Calculated properties

Ba2Hf3S8 (space group C2/m) by r2SCAN and r2SCAN+rVV10 => highest polar longitudinal frequency 357 cm-1
Be2CaP2 (space group P-3m1, No. 164) by r2SCAN => highest polar longitudinal frequency 569 cm-1
CrGaO6Te (space group P42nm, No. 102) by r2SCAN+U and HSE06 => highest polar longitudinal frequency 799 cm-1
CrAsO4 (space group Pnma) by r2SCAN+U and HSE06 => highest polar longitudinal frequency 952 cm-1
SrTiTeO6 (space group P312) by r2SCAN => highest polar longitudinal frequency 736 cm-1
Ca2N5TaW (space group Cmc21, No. 36) by r2SCAN => highest polar longitudinal frequency 939 cm-1
F5NiSr (space group C2/c, No. 15) by r2SCAN+U and HSE06 (remark: has imaginary modes) => highest polar longitudinal frequency 718 cm-1
CuGa4AlTe8 (space group P-42m) by r2SCAN and r2SCAN+rVV10 => highest polar longitudinal frequency 323 cm-1
manganese metagermanate (space group C2/c, No. 15) by r2SCAN+U and HSE06 => highest polar longitudinal frequency 869 cm-1
O4SeSiY2 (space group Pbcm, No. 57) by r2SCAN => highest polar longitudinal frequency 999 cm-1
AlInS5Sr2 (space group Cmc21, No. 36) by r2SCAN => highest polar longitudinal frequency 512 cm-1
Cs2Cu2Se4Ti (space group P42/mcm, No. 132) by r2SCAN and r2SCAN+rVV10 => highest polar longitudinal frequency 358 cm-1
Cl2CsO3SeY (space group P21/c, No. 14) by r2SCAN and r2SCAN+rVV10 => highest polar longitudinal frequency 869 cm-1
Gd2O4Sr (space group Fd-3m, No. 227) by r2SCAN and HSE06 => highest polar longitudinal frequency 544 cm-1
BaWTeO5F2 (space group P21/c) by r2SCAN => highest polar longitudinal frequency 939 cm-1
cerium(III) bromide (space group P63/m, No. 176) by r2SCAN+U and HSE06 => highest polar longitudinal frequency 191 cm-1